Computed values

- Pnma ZrPtGe(100) on Fm-3m CoSi2(110): r2SCAN+rVV10 work of separation (WoS) 3.84 J/m^2, shortest nearest-neighbor distance across the interface 2.42 Å, CPD -1.36 eV
- MgPSe3/MoSTe van der Waals heterostructure: r2SCAN+rVV10 adhesion energy 14.6 meV Å⁻², interlayer distance 3.78 Å, interface dipole barrier -0.0367 eV
- P63/mmc MoTe2(0001) on F-43m ZnTe(100), fit 2: r2SCAN+rVV10 with HSE06 band edges VBO (film relative to the substrate) -0.509 eV, CBO (film relative to the substrate) -1.33 eV
- Pmc21 AlGaN2(010) [wurtzite (10-10)] on P2/c ScNbO4(010): r2SCAN+rVV10 work of separation (WoS) 1.77 J/m^2, shortest nearest-neighbor distance across the interface 1.98 Å, potential step due to the interface dipole 0.476 eV
- Ti-terminated Ti2SC(0001) with a NiAl(110) overlayer: r2SCAN+rVV10 interfacial cleavage energy 3.98 J/m^2, effective work of adhesion min(W_sep, 2γ_metal) 3.98 J/m^2, θc 6.99 °, interfacial distance 2.31 Å
- P-62m Pd2Si(11-21)/F-43m AlSb(110): r2SCAN+rVV10 shortest nearest-neighbor distance across the interface 2.50 Å, potential step due to the interface dipole 0.568 eV
- P6_3/mmc Al5C3N(0001)/P6_3mc CdSe(0001)A: r2SCAN+rVV10 work of separation (WoS) 0.524 J/m^2, shortest nearest-neighbor distance across the interface 2.74 Å, potential step due to the interface dipole -0.899 eV
- Er2MgSi2 (space group No. 127): DFT (r2SCAN) Wad on GaN(10−10) (r2SCAN) 2.04 J/m^2, r2SCAN ratio of work of adhesion on GaN(10−10) to work of cohesion 0.63
- R-3m NaErS2(0001) covered by P6_3/mmc Cd(0001): r2SCAN+rVV10 with HSE06 band edges (remark: this method failed a lab check: a barrier's change between two metals on one substrate; 4f levels left out) φBn 1.38 eV, φBp 1.76 eV
- R-3m Ba3V2O8(01-12) on Cmc21 Bi2SiO5(100): r2SCAN+rVV10 shortest nearest-neighbor distance across the interface 2.20 Å, potential step due to the interface dipole -0.935 eV
- film of R-3m MgAl2Se4(0001) on R-3m RbTbS2(10-14), fit 2: r2SCAN+rVV10 with HSE06 band edges (remark: 4f levels left out) VBO (film relative to the substrate) 0.0361 eV, CBO (film relative to the substrate) -1.13 eV
- MoxW1−xSe2 (x = 0.25)/PtTe2 van der Waals heterostructure: r2SCAN+rVV10 with HSE06 band edges CBO (top layer relative to the bottom layer) 0.294 eV
- WS2 monolayer in contact with Cu(100): r2SCAN+rVV10 with HSE06 band edges (remark: this method failed a lab check: a barrier's change between two contacts, against spectra) φBn 0.623 eV, φBp 1.44 eV
- P6_3/mmc Cr2AlC(10-10)/P6_3/mmc LaSeF(10-10), fit 2: r2SCAN+rVV10 (remark: this method failed a lab check: work of separation) work of separation (WoS) 0.380 J/m^2
- P4_2/nmc Nb4O5(100)/Cmc2_1 Si2N2O(110): r2SCAN+rVV10 shortest nearest-neighbor distance across the interface 1.63 Å, potential step due to the interface dipole -0.314 eV
- I4/mmm NbGa3(001)/Fm-3m GeTe(100): r2SCAN+rVV10 shortest nearest-neighbor distance across the interface 2.66 Å, potential step due to the interface dipole -0.0461 eV